DFT results

According to HSE06 hybrid DFT, Al4Mo(101) surface [I4/m, #87] (thickness t = 12.4 Å) has a theoretical band gap of 0.00 eV.
According to PET-OMat-S (machine-learned potential), ordered LaPdSi1.5Ge0.5 [Amm2, #38] has a shear modulus (Hill average) of 46.98 GPa, a Young's modulus (Hill average) of 121.4 GPa, a highest zone-centre vibration of the computed cell of 316.6 cm⁻¹, an energy of mixing from LaPdGe2 and LaPdSi2 in the Cmcm structure of -10.32 meV/atom, a Poisson's ratio (Hill average) of 0.292 and a longitudinal speed of sound in a polycrystal of 4.899 km/s.
At the HSE06 hybrid DFT level, Li_{Pd} (next to 3 In and 9 Pd) in CuInPd2 [P3m1, #156] (Li doping level: 12.5%) shows a density of states within about 0.4 eV of the Fermi level of 0.329 states/eV per atom.
At the SCAN+rVV10 level, a neutral Mg vacancy in MgZnO2 [I-42d] (under +0.75% of biaxial strain in the (001) plane, 32-atom cell) shows a net spin moment of the cell of 2 μB and a largest spin moment on one atom of 0.391 μB.